Simulation summary

In2GaSb3 (P3m1) by AM05 (remark: without LO-TO splitting) -> highest zone-center phonon 208 cm⁻¹
rhombohedral ordered Sc0.5In0.5N (R-3m) by PBE (remark: without LO-TO splitting) -> highest zone-center phonon 565 cm⁻¹
orthorhombic PdAuSn8 (C222) by SevenNet-0 (machine-learned potential) (remark: without LO-TO splitting) -> highest zone-center phonon 125 cm⁻¹
monoclinic ordered W0.5Mo0.5Si2 (C2/m) by PET-MAD-S 1.6 (machine-learned potential) (remark: without LO-TO splitting) -> highest zone-center phonon 435 cm⁻¹
FeMoSi2 (P21) by MACE-MPA-0 (machine-learned potential) (remark: without LO-TO splitting) -> highest zone-center phonon 398 cm⁻¹
orthorhombic Ta2WCN2 (Amm2) by MACE-MPA-0 (machine-learned potential) (remark: without LO-TO splitting) -> highest zone-center phonon 504 cm⁻¹
orthorhombic MnFeNi2 (Pmmm) by MACE-MPA-0 (machine-learned potential) (remark: not the ground state; without LO-TO splitting) -> highest zone-center phonon 258 cm⁻¹
monoclinic ordered BiSbSe1.5Te1.5 (Cm) by PBE (remark: without LO-TO splitting) -> highest zone-center phonon 170 cm⁻¹
monoclinic ordered Hf0.5Ti0.5Ge0.5Si1.5 (C2) by SevenNet-l3i5 (machine-learned potential) (remark: without LO-TO splitting) -> highest zone-center phonon 385 cm⁻¹
trigonal AuCuSn2 (P-3m1) by PET-OMat-S (machine-learned potential) (remark: without LO-TO splitting) -> highest zone-center phonon 201 cm⁻¹
monoclinic PtPdTe4 (C2/m) by PET-MAD-S 1.6 (machine-learned potential) (remark: without LO-TO splitting) -> highest zone-center phonon 174 cm⁻¹
orthorhombic W2MoSi6 (Fmmm) by PBEsol (remark: without LO-TO splitting) -> highest zone-center phonon 445 cm⁻¹